DFT results

According to rev-vdW-DF2, the (100) facet of HfN, Hf/N-terminated, with adsorbed NH3 (lateral cell area: 1.03 nm²) (remark: not checked against measurements; the program warned about an electronic state) has a mean adsorption energy per adsorbate (negative if bound) (1.0 per nm²) of -1.07 eV, a mean adsorption energy per adsorbate (negative if bound) (1.9 per nm²) of -1.08 eV, a mean adsorption energy per adsorbate (negative if bound) (2.9 per nm²) of -1.06 eV, a mean adsorption energy per adsorbate (negative if bound) (3.9 per nm²) of -1.06 eV, a mean adsorption energy per adsorbate (negative if bound) (4.9 per nm²) of -1.05 eV and a mean adsorption energy per adsorbate (negative if bound) (5.8 per nm²) of -1.02 eV. At the optB88-vdW//rev-vdW-DF2 level, a layer of adsorbed CH3 on the Si-terminated IrSi(011) slab (axes labelled so that b < a < c) (lateral cell area: 1.57 nm²) (remark: not checked against measurements; the surface itself rearranges; a forced packing, past saturation) shows a mean adsorption energy per adsorbate (negative if bound) (12.7 per nm²) of -1.45 eV. At the RPBE//rev-vdW-DF2 level, the (111) facet of Al3Sc, Al/Sc-terminated, with adsorbed CO (lateral cell area: 1.16 nm²) (remark: not checked against measurements; the surface itself rearranges; at best metastable in rev-vdW-DF2; lies above a mixture of thinner and denser layers in rev-vdW-DF2) shows a mean adsorption energy per adsorbate (negative if bound) (11.2 per nm²) of -0.26 eV. At the r2SCAN+rVV10//rev-vdW-DF2 level, the NO/ZrSi2(021) adlayer (Si-terminated substrate, axes c < a < b) (lateral cell area: 0.92 nm²) (remark: not checked against measurements; the surface itself rearranges; at best metastable in rev-vdW-DF2; lies above a mixture of thinner and denser layers in rev-vdW-DF2) shows a mean adsorption energy per adsorbate (negative if bound) (4.4 per nm²) of -2.44 eV and a mean adsorption energy per adsorbate (negative if bound) (6.6 per nm²) of -2.43 eV. According to RPBE//rev-vdW-DF2, the platinum (111) surface with adsorbed PF3 (lateral cell area: 1.29 nm²) has a mean adsorption energy per adsorbate (negative if bound) (5.4 per nm²) of -0.62 eV. According to r2SCAN+rVV10//rev-vdW-DF2, the molybdenum (111) surface with adsorbed AlF (lateral cell area: 1.2 nm²) (remark: not checked against measurements) has a mean adsorption energy per adsorbate (negative if bound) (13.3 per nm²) of -3.49 eV. According to RPBE//rev-vdW-DF2, an adlayer of C2H4 on the Si termination of MnP-type RhSi(011) in the b < a < c setting (lateral cell area: 1.58 nm²) (remark: not checked against measurements; a forced packing, past saturation) has a mean adsorption energy per adsorbate (negative if bound) (6.3 per nm²) of 0.22 eV and a mean adsorption energy per adsorbate (negative if bound) (7.6 per nm²) of 1.25 eV. At the rev-vdW-DF2 level, the cobalt (0001) surface with adsorbed CO (lateral cell area: 0.85 nm²) (remark: not checked against measurements; the surface itself rearranges; a forced packing, past saturation) shows a mean adsorption energy per adsorbate (negative if bound) (16.5 per nm²) of -1.09 eV. At the r2SCAN+rVV10//rev-vdW-DF2 level, the (110) facet of CoSi2, Co/Si-terminated, with adsorbed PF3 (lateral cell area: 1.21 nm²) (remark: not checked against measurements) shows a mean adsorption energy per adsorbate (negative if bound) (5.8 per nm²) of -1.50 eV. At the RPBE//rev-vdW-DF2 level, an adlayer of dmbd on Ru/Si-terminated CsCl-type RuSi(110) (0.97 nm² cell, dmbd: 2,3-dimethylbutadiene) (remark: not checked against measurements) shows a mean adsorption energy per adsorbate (negative if bound) (1.0 per nm²) of 0.10 eV, a mean adsorption energy per adsorbate (negative if bound) (2.1 per nm²) of 0.50 eV and a mean adsorption energy per adsorbate (negative if bound) (3.1 per nm²) of 0.94 eV. According to rev-vdW-DF2, an adlayer of AlCl on Al-terminated Al3Ti(110) (1.4 nm² cell) (remark: not checked against measurements; at best metastable in rev-vdW-DF2; lies above a mixture of thinner and denser layers in rev-vdW-DF2) has a mean adsorption energy per adsorbate (negative if bound) (4.3 per nm²) of -1.97 eV. According to r2SCAN+rVV10//rev-vdW-DF2, an adlayer of tmeda on Ni/Si-terminated NiSi(111) (1.16 nm² cell, tmeda: tetramethylethylenediamine) (remark: not checked against measurements) has a mean adsorption energy per adsorbate (negative if bound) (0.9 per nm²) of -1.98 eV, a mean adsorption energy per adsorbate (negative if bound) (1.7 per nm²) of -1.58 eV and a mean adsorption energy per adsorbate (negative if bound) (2.6 per nm²) of -1.47 eV.